First-principles data

DFT (PBEsol) gives BaLaSi4 [P2/m] an average distance from the La site to its 18 nearest neighbors of 3.573 angstrom.